Calculated properties

| compound | symmetry | theory | result |
|---|---|---|---|
| Na6CdF12 | R-3 | DFT-r2SCAN | mean Bader basin volume (Na) 8.3 Å³; mean Bader basin volume (Cd) 13.4 Å³; mean Bader basin volume (F) 16.4 Å³ |
| PdSe6Cl2 | P21/c | r2SCAN+rVV10 | mean Bader basin volume (Pd) 19.4 Å³; mean Bader basin volume (Se) 26.4 Å³; mean Bader basin volume (Cl) 27.6 Å³ |